Calculations on SrCaTiSnO6 (space group P4mm, tetragonal) with GGA-PBE (remark: doubtful: it includes the strain energy of another functional's geometry) yield an E_f of -2.59 eV per atom.
Calculations on KScHf2O6 (space group Pmm2) with LAK yield an E_f of -3.47 eV per atom.
Calculations on titanium arsenide (space group Fm-3m, cubic) with GGA-PBE yield an E_f of -0.83 eV per atom. Measurements on TiAs (P63/mmc) find a formation enthalpy of -35.8 kcal/mol (298 K).
Calculations on NaLiTa2O6 (space group R32, rhombohedral) with vdW-DF-cx (remark: doubtful: it includes the strain energy of another functional's geometry) yield an E_f of -2.79 eV per atom.